Calculations on AlNbO4 (aluminium niobate) (space group P-4m2, tetragonal) with DFT (PBE) yield a calculated band gap of 2.20 eV.
With DFT (PBE), we obtain for TaMoPt4Si6 (space group Pm, monoclinic) a volume of 15.2 Å³ per atom.
With vdW-DF-cx, we obtain for SrO2 (strontium dioxide) (space group I4/mmm, tetragonal) a mean electron mass of 1.02 electron masses.
Calculations on Ti4CN3 (space group Cmmm, orthorhombic) with DFT (PBE) yield a volume of 9.8 Å³ per atom.
Calculations on TiTa (space group P-3m1, trigonal) with DFT (PBEsol) yield an energy of formation of 0.16 eV per atom.
Calculations on TiSi2N4 (space group R3m, rhombohedral) with GFN1-xTB (tight binding) yield a calculated smallest direct gap of 0.528 eV.
With DFT (PBEsol), we obtain for W4Mo3 (space group C2/m) a density of states within about 0.2 eV of the Fermi level of 0.536 states/eV per atom.
Calculations on Sr2TiPbO6 (space group Amm2) with DFT (PBE) yield a lattice constant a of 8.076 Å, a lattice constant b of 5.918 Å, a lattice constant c of 6.063 Å, a density of 6.032 g/cm³ and a mean distance to the nearest neighbour of 2.068 Å.
Calculations on VTiCN (space group R3m) (-1% uniaxial strain along [1-100]) with RPBE yield a calculated band gap of 0.00 eV.
With PET-OMat-S (machine-learned potential), we obtain for ordered CoNiGe0.5Si1.5 (space group Pm, monoclinic) a lowest optical phonon at the zone centre (negative if imaginary) of 132.3 cm⁻¹.
Calculations on Hf3V2N5 (space group Immm) with LAK yield a net moment of 0.49 μB per atom.
With DFT (PBE), we obtain for Ru2RhPt (space group P3m1, trigonal) an energy of formation of 0.03 eV per atom.
Calculations on La2O2Se (space group P-3m1) (+1% uniaxial strain along [0001]) with HSE06@PBE yield a calculated smallest direct gap of 3.897 eV.
With WC, we obtain for ScSr2VO6 (space group P4/mmm, tetragonal) (at 6 GPa) a density of states within about 0.2 eV of the Fermi level of 0.113 states/eV per atom.
With CHGNet 0.3.0 (machine-learned potential), we obtain for CaTaNb2O6 (space group Amm2) (-4.5% biaxial strain in the (100) plane) (remark: doubtful: it relaxed to a cell whose proportions differ from the given one's by over 8%) a volume of 11.7 Å³ per atom.
Calculations on TaSi2CGe2 (space group P3m1) (at 6 GPa) with DFT (PBEsol) yield a calculated band gap of 0.00 eV.
Calculations on ScGa2AlO6 (space group R3, rhombohedral) with DFT (PBEsol) yield an elastic Debye temperature of 665.7 K.
Calculations on BaMn4O9 (space group Pmmn, orthorhombic) with PBE+U yield a lattice constant a of 3.830 Å, a lattice constant b of 14.14 Å and a lattice constant c of 6.174 Å.
With DFT (PBE), we obtain for ScCu2GaO4 (space group P-3m1, trigonal) a volume of 12.2 Å³ per atom.
With DFT (PBE), we obtain for MgCoO2 (space group R-3m, rhombohedral) (remark: doubtful: it includes the strain energy of another functional's geometry) an energy of formation of -1.70 eV per atom.
With PET-OMAD-S (machine-learned potential), we obtain for Rb2TeO3 (rubidium tellurite) (space group C2/m, monoclinic) (+2% (010) biaxial strain) an energy relative to the unstrained cell of 2.031 meV/atom and a mean in-plane stress, positive in tension of 0.631 GPa.
With WC, we obtain for 2H-germanium carbide (at 1.5 GPa) a calculated band gap of 2.30 eV.
With PBE+U, we obtain for CsBa2V3O10 (space group P4/mmm) an energy of formation of -2.63 eV per atom.
Calculations on hcp magnesium metal (space group P63/mmc, hexagonal) with DFT (PBE) yield a density of states within about 0.2 eV of the Fermi level of 0.422 states/eV per atom, a mean Fermi velocity of 9.441 10⁵ m/s, a Drude plasma energy (mean over directions) of 7.781 eV, a Drude plasma energy (in the basal plane) of 7.528 eV, a Drude plasma energy (along c) of 8.262 eV and a resistivity times mean free path, ρλ (mean over directions) of 9.544 10⁻¹⁶ Ω m².